Computed values

Within PBEsol, Nb2Hf3C4 (C2/m, no. 12) is found to have a heat of formation of -0.88 eV atom⁻¹.